## missing O atom with F added, near the boundary of amorphous Al2O3 on amorphous SiO2, at a depth of 2.6 Å in amorphous Al2O3 from interface 1
HSE results
remark: one site in one model; a nearby site is lower; a lower state of another sort isn't counted; a lower structure may be missing; not checked against measurements
reaction energy of passivation with F2 as the atomic reservoir, E_F at midgap of amorphous Al2O3 (negative if exothermic): -5.72 eV
reaction energy for passivating the defect with HF and liberating 1/2 H2, Fermi level at the middle of the amorphous Al2O3 band gap (exothermic negative): -2.81 eV

## an O vacancy with added F near the interface of amorphous Al2O3 on β-Ga2O3(-201), 3.1 Å into the amorphous Al2O3 from interface 1
r²SCAN results
remark: one site in one model; a lower structure may be missing; not checked against measurements
passivation reaction energy (negative if exothermic) exchanging atoms with F2 molecules (Fermi level at mid-gap of β-Ga2O3): -4.04 eV
passivation reaction energy (negative if exothermic) from HF, releasing 1/2 H2 (Fermi level at mid-gap of β-Ga2O3): -1.22 eV

## an O vacancy with added 2 F near the interface of monoclinic HfO2(001) on amorphous SiO2, 0.5 Å into the monoclinic HfO2 from interface 2
HISS results
remark: one site in one model; includes a wider rearrangement of the stack; not checked against measurements
passivation reaction energy (negative if exothermic) exchanging atoms with F2 molecules (Fermi level at mid-gap of monoclinic HfO2): -10.30 eV
passivation reaction energy (negative if exothermic) from 2 HF, releasing H2 (Fermi level at mid-gap of monoclinic HfO2): -4.22 eV

## Si_3≡Si• + F near the HfSiO4/Si(001) interface, 0.6 Å deep in Si, interface 2, bottom Si(001)/HfSiO4 interface
HSE results
remark: one site in one model; the site was built around H, so may be tight; a lower structure may be missing; not checked against measurements
passivation reaction energy referenced to molecular F2 (E_F at Si mid-gap, negative = exothermic): -4.88 eV
energy of the passivation reaction consuming HF and liberating 1/2 H2, for a Fermi level in the middle of the Si gap (negative values exothermic): -1.97 eV

## V_O with 2 added F near the a-La2O3/a-SiO2 interface, at a depth of 1.8 Å in amorphous La2O3 from interface 1
r²SCAN results
remark: one site in one model; the defect moves or rebonds away from this site; a lower structure may be missing; includes a wider rearrangement of the stack; not checked against measurements
reaction energy of passivation with F2 as the atomic reservoir, E_F at midgap of amorphous La2O3 (negative if exothermic): -9.46 eV
energy change on passivating with 2 HF and liberating H2 (negative if exothermic), E_F at mid-gap of amorphous La2O3: -3.82 eV